DFT results

We ran TASK on triclinic C6H9N5Pd (space group P-1) (external pressure of 4 GPa) and found that its calculated minimum direct band gap is 3.464 eV.